{"compound": "CH3C(CH2)OH adsorbed on the Ru(10-15) surface", "method": "rev-vdW-DF2", "shortest bond from adsorbate C to surface Ru [Å]": 2.16, "shortest bond from adsorbate O to surface Ru [Å]": 2.24, "longest C-C bond length within the adsorbate [Å]": 1.50, "C-O bond length within the adsorbate [Å]": 1.45}